Within r²SCAN+SOC, a neutral Hf vacancy (site 2 of 3) in Hf5NbRu6 in Immm (24-atom cell) is found to have an electronic DOS in a window of about ±0.4 eV centered on the Fermi energy of 0.266 states/eV per atom. Within PBEsol, Fe2Co3Pt4 in C2/m is found to have an electronic DOS in a window of about ±0.4 eV centered on the Fermi energy of 1.006 states/eV per atom, a spin polarization near the Fermi level of -44.53 %, a polycrystalline shear modulus in the Voigt-Reuss-Hill approximation of 105.3 GPa, an aggregate Young's modulus Y (VRH) of 275.6 GPa, a largest single-site spin moment (m_max) of 2.928 Bohr magnetons and a Poisson's ratio (Hill) of 0.309. Within WC, hexagonal Ag3 Ba2 In6 in P-62m, #189 is found to have an electronic DOS in a window of about ±0.4 eV centered on the Fermi energy of 0.489 states/eV per atom. Within rMS-RPBEl, As substituting for Se (next to 1 Hf and 2 Ti) in a sheet of Hf2Ti2VSe10 (10% As) is found to have an electronic DOS in a window of about ±0.4 eV centered on the Fermi energy of 0.326 states/eV per atom, a spin polarization near the Fermi level of 31.69 %, a cell spin magnetic moment of 1.01 Bohr magnetons and a largest single-site spin moment (m_max) of 1.258 Bohr magnetons. fluorite-type AmO2 was studied in PBEsol (remark: doubtful), where its electronic DOS in a window of about ±0.4 eV centered on the Fermi energy equals 0.901 states/eV per atom and its spin polarization near the Fermi level equals 100 %. Within OFR2, niobium at the tantalum position in cubic B1 Ir6 Ta2 in Fm-3m, #225 (site fraction 1/8) is found to have an electronic DOS in a window of about ±0.4 eV centered on the Fermi energy of 0.553 states/eV per atom. γ-Nb4N3 in I4/mmm was studied in HSE06, where its electronic DOS in a window of about ±0.4 eV centered on the Fermi energy equals 0.303 states/eV per atom. Within vdW-DF-cx, a neutral barium-site vacancy (site 3 of 3) in tetragonal Ba3 K1 Nb4 O12 in P4/mmm, #123 (periodic cell with 40 atoms) is found to have an electronic DOS in a window of about ±0.4 eV centered on the Fermi energy of 0.186 states/eV per atom. Within HSE06, cubic Ba1 Co1 O6 Sr1 U1 in F-43m, #216 (remark: doubtful) is found to have an electronic DOS in a window of about ±0.4 eV centered on the Fermi energy of 0.356 states/eV per atom and a spin polarization near the Fermi level of -100 %. Within HSE06, orthorhombic Al4 Cu2 Ir1 in Cmmm, #65 is found to have an electronic DOS in a window of about ±0.4 eV centered on the Fermi energy of 0.187 states/eV per atom, a polycrystalline shear modulus in the Voigt-Reuss-Hill approximation of 90.50 GPa, an aggregate Young's modulus Y (VRH) of 224.3 GPa and a Poisson's ratio (Hill) of 0.239. Within PBEsol, rhombohedral Ni9 Y1 Zr2 in R-3m, #166 is found to have an electronic DOS in a window of about ±0.4 eV centered on the Fermi energy of 1.012 states/eV per atom, a polycrystalline shear modulus in the Voigt-Reuss-Hill approximation of 75.77 GPa, an aggregate Young's modulus Y (VRH) of 199.6 GPa, an elastic stiffness coefficient c11 of 291.4 GPa, an elastic stiffness coefficient c12 of 139.6 GPa and an elastic stiffness coefficient c13 of 116.5 GPa. monoclinic Cu5 Pt7 in C2, #5 was studied in r²SCAN+rVV10, where its electronic DOS in a window of about ±0.4 eV centered on the Fermi energy equals 0.858 states/eV per atom. Zinc at the nickel position (site 3 of 5) in tetragonal Bi1 Ni12 Sn3 in P4/mmm, #123 (with 8.33% zinc) was studied in vdW-DF3-opt1, where its electronic DOS in a window of about ±0.4 eV centered on the Fermi energy equals 0.690 states/eV per atom. Tin at the gallium position in rhombohedral Au2 Cu1 Ga1 Sc4 in R-3m, #166 (site fraction 1/4) was studied in r2SCAN, where its electronic DOS in a window of about ±0.4 eV centered on the Fermi energy equals 0.691 states/eV per atom. Neutral interstitial bismuth in monoclinic As2 Bi1 Se1 Y4 in P2/m, #10 (periodic cell with 32 atoms) was studied in r2SCAN, where its electronic DOS in a window of about ±0.4 eV centered on the Fermi energy equals 0.252 states/eV per atom. cubic Ca6 Mg2 N1 in Fm-3m, #225 was studied in r2SCAN, where its electronic DOS in a window of about ±0.4 eV centered on the Fermi energy equals 0.750 states/eV per atom. Within r²SCAN+D3(BJ)-ATM+SOC, Ta2IrAl3 in P63/mmc is found to have an electronic DOS in a window of about ±0.4 eV centered on the Fermi energy of 0.476 states/eV per atom. Within r2SCAN, lithium at the zinc position (next to 6 Cu, 2 Pd and 4 Zn) in monoclinic Cu5 Pd1 Zn6 in C2/m, #12 (site fraction 1/18) (remark: doubtful: it relaxed to a cell whose proportions differ from the given one's by over 8%) is found to have an electronic DOS in a window of about ±0.4 eV centered on the Fermi energy of 0.246 states/eV per atom. Within HSE06, tetragonal Au1 Ba2 Pd4 Sn3 in P-4m2, #115 is found to have an electronic DOS in a window of about ±0.4 eV centered on the Fermi energy of 0.442 states/eV per atom. Within HSE06, a neutral Pt vacancy (site 1 of 3) in MnPt7 in I4/mmm (32-atom cell) is found to have an electronic DOS in a window of about ±0.4 eV centered on the Fermi energy of 0.714 states/eV per atom, a spin polarization near the Fermi level of -5.93 % and a largest single-site spin moment (m_max) of 4.470 Bohr magnetons. monoclinic Al6 Cu2 Ni1 Pt1 in Cm, #8 was studied in PBEsol, where its electronic DOS in a window of about ±0.4 eV centered on the Fermi energy equals 0.222 states/eV per atom. A neutral Co vacancy (site 2 of 6) in Nb3MoCo8 in Cm (36-atom cell) was studied in PBEsol, where its electronic DOS in a window of about ±0.4 eV centered on the Fermi energy equals 1.455 states/eV per atom. Within vdW-DF3-opt1, tetragonal Ag6 Al2 La1 in P4/mmm, #123 is found to have an electronic DOS in a window of about ±0.4 eV centered on the Fermi energy of 0.440 states/eV per atom. A neutral molybdenum-site vacancy (next to 8 Mo) in tetragonal Mo8 W1 in I4/mmm, #139 (periodic cell with 27 atoms) was studied in HSE06 (remark: doubtful), where its electronic DOS in a window of about ±0.4 eV centered on the Fermi energy equals 0.504 states/eV per atom. Cr substituting for Ru in CsCl-type RuSi in Pm-3m (1 in 16) was studied in PBEsol (remark: doubtful), where its electronic DOS in a window of about ±0.4 eV centered on the Fermi energy equals 0.296 states/eV per atom. Within rSCAN, hexagonal Al1 B3 Ir6 Y2 in P-6m2, #187 is found to have an electronic DOS in a window of about ±0.4 eV centered on the Fermi energy of 0.366 states/eV per atom. Within N12, neutral antisite selenium on the platinum sublattice (site 3 of 3) in monoclinic Pt3 S1 Se7 V1 in Pm, #6 (periodic cell with 24 atoms) is found to have an electronic DOS in a window of about ±0.4 eV centered on the Fermi energy of 0.390 states/eV per atom, a spin polarization near the Fermi level of 38.01 %, a cell spin magnetic moment of 2.796 Bohr magnetons and a largest single-site spin moment (m_max) of 1.394 Bohr magnetons. A neutral bismuth-site vacancy (next to 2 Bi, 1 Sb and 3 Sn) in triclinic Bi3 Sb1 Sn3 in P-1, #2 (periodic cell with 28 atoms) was studied in HSE06, where its electronic DOS in a window of about ±0.4 eV centered on the Fermi energy equals 0.487 states/eV per atom. orthorhombic Au4 Nb1 Ta1 in Cmmm, #65 was studied in HSE06, where its electronic DOS in a window of about ±0.4 eV centered on the Fermi energy equals 0.220 states/eV per atom and its ΔE_mix vs. P6/mmm NbAu2 and P6/mmm TaAu2 equals -6.366 meV per atom. Within r²SCAN+SOC, neutral interstitial tellurium in tetragonal Ag1 Al2 Te4 in P-42m, #111 (periodic cell with 28 atoms) is found to have an electronic DOS in a window of about ±0.4 eV centered on the Fermi energy of 0.302 states/eV per atom. cubic Fe6 Ga1 N2 Ni1 in Fm-3m, #225 was studied in SOGGA, where its electronic DOS in a window of about ±0.4 eV centered on the Fermi energy equals 1.109 states/eV per atom. Vanadium at the hafnium position in rhombohedral C5 Hf2 Mo1 Ti2 in R-3m, #166 (site fraction 1/8) was studied in r²SCAN+SOC, where its electronic DOS in a window of about ±0.4 eV centered on the Fermi energy equals 0.245 states/eV per atom.